Calculated properties

1. monoclinic Ta2WC3 (space group C2/m): PBEsol E_f -0.40 eV/atom
2. tetragonal Hf2PtNiGe2 (space group P-4m2), (001) plane strained biaxially by +1%: PBE (001) out-of-plane strain -0.972 %
3. trigonal WMoTa2S8 (space group P3m1), external pressure of 1 GPa: PBE+D3(BJ) calculated energy band gap 0.00 eV
4. InS, sheet, +1.5% uniaxial strain in its plane, at right angles to a shortest lattice vector, other dimensions held: r2SCAN ionization energy 6.57 eV
5. tetragonal Cu2CdSiSe4 (space group I-4): PBEsol orientationally averaged effective hole mass (harmonic average) 0.160 m_e
6. Ta2O5 (space group I4/mmm): r2SCAN calculated energy band gap 2.11 eV [experimental value: Ta2O5 (phase not stated): band gap 4.2 eV (300 K)]
7. monoclinic WMoN3F3 (space group Cm), (100) plane strained biaxially by +1.2%: PBEsol V/N 15.7 Å³/atom
8. trigonal W2Mo2S5Se3 (space group P3m1), +3.6% (0001) biaxial strain, out-of-plane dimension fixed: r²SCAN+D3(BJ) average nearest-neighbor distance ⟨d_NN⟩ 2.464 Å, minimum first-shell coordination distance d_min of S 2.433 Å, first-shell S bond distance (max.) 2.445 Å